Simulation summary

Formula & Space group & Case & Theory & Result \\
\hline
Ru2Ba3O7 & I4/mmm & Cl dopant on an O site (site 2 of 3), with 3.57% chlorine & r2SCAN & DOS near E_F (about ±0.4 eV) 0.310 states/eV per atom; spin polarization P close to the Fermi level -69.77 %; net μ_spin per cell 16.08 μB; largest on-site spin moment 1.355 μB \\
Y3Fe4Si4 & I-43m & neutral Y vacancy, 33-atom cell & HSE06 & DOS near E_F (about ±0.4 eV) 0.525 states/eV per atom \\
La4Si3 & I-43d & Ca dopant on a La site, with 3.12% calcium & PBEsol & DOS near E_F (about ±0.4 eV) 0.700 states/eV per atom \\
Sn5Ge7 & Cm & - & r²SCAN+D3(BJ)-ATM & DOS near E_F (about ±0.4 eV) 0.062 states/eV per atom \\